Computed values

- In7GaTe3Se5 [P3m1]: HSE06+D3(BJ) calculated largest energy gap near the Fermi level 0.675 eV, calculated HOMO-LUMO gap 0.675 eV
- Cd4Hg2Se5Te [Cm]: HISS+SOC calculated largest energy gap near the Fermi level 0.930 eV, calculated HOMO-LUMO gap 0.930 eV
- MnNiF6 [R-3], Mg substituting for Mn, 1 in 4: DFT (PBEsol) substitution energy -0.4 eV
- WMoO6 [Pm], point defect Cl_O (site 1 of 6), 1 of 24 replaced: r²SCAN+rVV10 (remark: doubtful: the moment doesn't fit the electron count, so bands are partly filled on this k-mesh) net spin magnetic moment per cell 0.775 μ_B, highest spin magnetic moment among all atomic sites 0.207 μ_B
- Nb2MnSi2 [P4/mbm], (100) surface, 9.5 Å film: r²SCAN+rVV10 (remark: not the ground state; doubtful: it includes the strain energy of another functional's geometry) specific surface energy 2.9 J m-2
- Hf2CrRh [P4/mmm], (110) surface, 9.0 Å film: HSE06 hybrid DFT calculated E_gap 0.0 eV
- Ag4Cd2Si2SeSTe6 [P1]: TASK calculated E_gap 1.1 eV
- SrPdF6 [R-3m], (11-20)-oriented surface, 10.9-Å-thick slab: r²SCAN+rVV10 valence band maximum below the vacuum level 8.9 eV
- InGa4Al3Sb8 [R3m], Cd substituting for Ga (site 4 of 4), 1 in 16: DFT-LDA (remark: doubtful: it includes the strain energy of another functional's geometry) substitution energy 0.6 eV
- LaCe2Fe3Ge9 [Fmm2]: r2SCAN meta-GGA La–neighbour distance averaged over the 17 closest atoms 3.287 Å
- Ca2ScBiO6 [P21/c], point defect As_Bi, 1 of 4 replaced: PET-OMat-S (machine-learned potential) substitution energy -1.2 eV
- HfTeSe4 [P2/m], sheet, 3 layers: r²SCAN+D3(BJ) mean nearest-neighbor separation 2.697 Å, thickness between the outermost atoms 15.54 Å, average spacing between neighboring layers 6.173 Å
- TaMo3CN3 [P3m1]: r2SCAN meta-GGA density of electronic states g(E) within roughly 0.4 eV on either side of the Fermi level 0.323 states/eV per atom
- M-type gadolinium tantalate, (1 1 0)-oriented surface, 4.8-Å-thick slab: PBEsol+SOC valence band maximum below the vacuum level 5.2 eV
- Zr2PdGe2 [P4/mbm], neutral point defect B_i, vs. pure elements, 30 atoms/cell: HSE06 hybrid DFT (remark: doubtful: it includes the strain energy of another functional's geometry) defect formation energy 0.0 eV
- MnHfF6 [R-3], point defect Lu_Hf, 1 of 4 replaced: DFT (PBEsol) calculated largest energy gap near the Fermi level 2.002 eV, calculated HOMO-LUMO gap 0.000 eV
- BaMgGa3 [I-4m2], (1 0 0)-oriented surface, 13.5-Å-thick slab: DFT (PBEsol) density of electronic states g(E) within roughly 0.2 eV on either side of the Fermi level 0.457 states/eV per atom
- Mg4La2NiAu [Amm2]: HSE06 hybrid DFT (remark: doubtful: it includes the strain energy of another functional's geometry) heat of formation -0.4 eV atom⁻¹
- L12 TiRh3, point defect Cr_Ti, 1 of 8 replaced: BEEF-vdW density of electronic states g(E) within roughly 0.4 eV on either side of the Fermi level 0.908 states/eV per atom
- Sc5AgS8 [I-4m2], point defect Se_S (next to 4 Sc), 1 of 16 replaced: DD-PBE0 calculated largest energy gap near the Fermi level 2.437 eV, calculated HOMO-LUMO gap 2.437 eV
- Ba6Mg2In [Fmmm]: vdW-DF density of electronic states g(E) within roughly 0.2 eV on either side of the Fermi level 0.820 states/eV per atom
- Cs2ZnSi [Cmcm], neutral point defect V_Cs, simulation box of 32 atoms: DFT-LDA (remark: doubtful: the moment doesn't fit the electron count, so bands are partly filled on this k-mesh) net spin magnetic moment per cell 0.647 μ_B, highest spin magnetic moment among all atomic sites 0.107 μ_B
- Mg5ZnGeO8 [Immm]: DFT (PBEsol) average electronic part of the relative permittivity 3.363, isotropically averaged refractive index n(λ → ∞) 1.834
- Au8Sb, (110) surface slab, ≈13 Å thick, Au → Ag substitution at the outermost Au sites: DFT (PBEsol) work function 4.4 eV